First-principles data

formula, symmetry, system, theory, result, experiment
In4Se5S, Imm2, -, DFT-r2SCAN, calculated least direct gap 0.17 eV, -
Sn2GeO6, P42/mnm, "gap: HSE06, wavelength: 589, thickness: 500", DFT-r2SCAN, calculated Kane energy of the transition across the least direct gap 0.00 eV, -
Sc5As2S, Pnma, -, DFT-r2SCAN, net magnetic moment 0.00 μB/atom, -
TiGe2O6, C2/c, (110) face, DFT-r2SCAN, ionization energy 7.91 eV, -
Li6Ca3MgP2N8, Pm, -, DFT-r2SCAN, net magnetic moment 0.00 μB/atom, -
Cu6AuGa3Al4O14, R3, -, DFT-HSE06, calculated least direct gap 3.28 eV, -
Be4N2S, Fd-3m, -, r2SCAN+rVV10, formation energy -1.18 eV/atom, -
Pr5Sn2Te2, I4/mmm, -, DFT-r2SCAN, formation energy -1.19 eV/atom, -
intermetallic La2PbBi, Cmcm, -, r2SCAN+rVV10, net magnetic moment 0.00 μB/atom, -
SnO(SO4), Pnna, (100) face, DFT-r2SCAN, ionization energy 8.06 eV, -
LiZn3S3Cl, Pmn21, -, DFT-HSE06, calculated least direct gap 3.69 eV, -
intermetallic La2Pd, C2/m, hydrogen interstitial (H_i), BEEF-vdW, binding energy of one added H atom 0.81 eV; volume that one added H atom takes up 6.0 Å³; change of the cell's net moment with one H atom added 0.00 μB, -
Cs4SnSe4 (cesium tin selenide), P-43n, -, "the study of doping limits (r2SCAN+rVV10, against HSE06's band edges)", n-type doping limit below the conduction-band bottom 0.01 eV, -
In6WO12 (indium tungsten oxide), R-3, (0001) face, DFT-r2SCAN, surface energy 0.78 J/m2, -
Ta2CrFeC3 (tantalum chromium iron carbide), Cm, -, DFT-r2SCAN, density 10.83 g/cm³; energy above competing phases 94 meV/atom; cohesive energy 7.00 eV/atom; states at Fermi level 0.33 per eV per atom, -
monoclinic LaVO4, -, -, "derived from the study of a defect (r2SCAN, against HSE06's band edges), and from the study of self-trapping (r2SCAN, with the carrier's self-interaction removed)", cost of replacing a hole by a proton -1.86 eV, -
LaAl2N3 (lanthanum aluminum nitride), Cmc21, neutral vacant nitrogen site (Va_N), DFT-r2SCAN, change of the net moment by a vacancy 0.35 μB, -
Al5O3N3, Pmm2, (132) face, DFT-r2SCAN, surface energy 2.24 J/m2, -
Li2MgO2 (lithium magnesium oxide), Ibca, -, DFT-r2SCAN, bulk modulus 89 GPa, -
V16Cd8C11, R-3m, (0001) surface, DFT-r2SCAN, surface energy 0.65 J/m2, -
Ta2CoNiGe2 (tantalum cobalt nickel germanide), Pmn21, -, DFT-r2SCAN, largest atomic moment 0.85 μB; magnetisation 0.14 T; size of the spin polarisation at Fermi level 25 %; lead of parallel spins over the best other order 18 meV per magnetic atom, -
CoGaAl2O6 (cobalt gallium aluminum oxide), P2/c, -, DFT-r2SCAN, bulk modulus 253 GPa, -
TaMoB3, Cmcm, (111) surface, DFT-r2SCAN, surface energy 2.37 J/m2, -
wurtzite BeO, P63mc, -, DFT-HSE06, calculated least direct gap 9.52 eV, "band gap 10.5 eV (300 K, average over anisotropy)"
AlZr3GeSiTe3, Pmn21, -, r2SCAN+rVV10, volume 21.5 Å³/atom, -
LiCaCuSnS4, I-4, -, r2SCAN+rVV10, volume 21.5 Å³/atom, -
CsAsS6, Pmn21, -, r2SCAN+rVV10, volume 28.6 Å³/atom, -
CaEr2S4 (calcium erbium sulfide), Pnma, -, "derived from HSE06, and from the study of doping limits (r2SCAN, against HSE06's band edges)", span between the two doping limits 2.07 eV, -
intermetallic Y3Pd3Ga8, Immm, -, DFT-r2SCAN, density 7.53 g/cm³; energy above competing phases -1 meV/atom; cohesive energy 4.16 eV/atom; states at Fermi level 0.37 per eV per atom, -
Ta2WN5 (tantalum tungsten nitride), C2/m, (20-3) face, DFT-r2SCAN, surface energy 1.01 J/m2, -
intermetallic Ti2NiPd5, Cmcm, -, DFT-r2SCAN, shear modulus 91 GPa; Young's modulus 237 GPa, -
NiGaGe, R-3m, "(0001) surface, no spin", DFT-r2SCAN, surface energy 0.93 J/m2, -